Simulation summary

- V4MgCu3O14 in P1, (001)-oriented surface: r2SCAN+U (remark: may be polar) surface energy 0.65 J/m2
- ZnCa3O in I4/mcm, (100)-oriented surface: r²SCAN surface energy 0.79 J/m2
- Ta3N in P6_322, (21-30)-oriented surface: r²SCAN surface energy 2.92 J/m2
- Bi2Tl3Rb3 in Cmcm, (170)-oriented surface: r²SCAN (remark: perhaps lowered by a distortion) surface energy 0.19 J/m2
- Pb2B2O5 in P2_1/c, (101)-oriented surface: r2SCAN+rVV10 surface energy 0.55 J/m2
- InSbP4O14 in Pna2_1, (100)-oriented surface: r²SCAN surface energy 1.03 J/m2
- FeMn7 in Im-3m, (111)-oriented surface: r²SCAN surface energy 1.87 J/m2
- MoMnN2 in Pbcm, (112)-oriented surface: r²SCAN (remark: perhaps lowered by a distortion) surface energy 2.34 J/m2
- Al4InAgTe8 in C2, (111)-oriented surface: r²SCAN surface energy 0.39 J/m2
- Hf3Sc2Ge4 in P2_1/c, (21-3)-oriented surface: r²SCAN surface energy 1.66 J/m2
- CaCu5-type Cu5Sr in P6/mmm, (30-31)-oriented surface: r²SCAN surface energy 1.13 J/m2
- Ti3Ni13 in P4/mmm, (113) surface: PBEsol surface energy 2.60 J/m2
- PdHf2 in I4/mcm, (310)-oriented surface: r²SCAN surface energy 1.89 J/m2
- Sn2As2Te5 in Cm, (001)-oriented surface: r2SCAN+rVV10 surface energy 0.18 J/m2
- Ir4Tc in I4/m, (231)-oriented surface: r²SCAN surface energy 3.01 J/m2
- OsRu3 in P6_3/mmc, (30-31)-oriented surface: r²SCAN surface energy 3.37 J/m2
- Na3PO4 in Pmn21, (110) surface: r2SCAN+rVV10 surface energy 0.50 J/m2
- Zn4Cu4Ca3 in Immm, (411)-oriented surface: r²SCAN surface energy 0.84 J/m2
- BaRb2O2 in P2_1/c, (001)-oriented surface: r²SCAN (remark: perhaps lowered by a distortion) surface energy 0.31 J/m2
- In2NiY in Cmcm, (112)-oriented surface, no spin: r²SCAN surface energy 1.13 J/m2
- HfLi2S3 in C2/m, (021)-oriented surface: r²SCAN surface energy 0.52 J/m2
- InPd2Y4Ge4 in C2/m, (10-1)-oriented surface: r²SCAN surface energy 1.40 J/m2
- Nb3C in Pmmn, (110)-oriented surface: r²SCAN surface energy 2.76 J/m2
- AuZr3S in Cmcm, (131)-oriented surface: r²SCAN surface energy 1.45 J/m2
- ScMnBi2O6 in C2/c, (010)-oriented surface: r²SCAN surface energy 0.88 J/m2
- Cd3TeSe2 in P3m1, (10-10)-oriented surface: r2SCAN+rVV10 surface energy 0.37 J/m2
- A15 V3Ir in Pm-3n, (100) surface: r²SCAN surface energy 3.17 J/m2
- TlNbTeO6 in Ima2, (011) surface: r²SCAN surface energy 0.74 J/m2
- Be2Co3Lu in P6/mmm, (10-10)-oriented surface: PBEsol surface energy 2.51 J/m2
- A15 V3As, (221)-oriented surface: r²SCAN surface energy 2.44 J/m2
- CsKTe in P4/nmm, (101) surface: r2SCAN+rVV10 surface energy 0.25 J/m2
- Sc2HfN3 in C2/m, (131) surface: r²SCAN surface energy 1.52 J/m2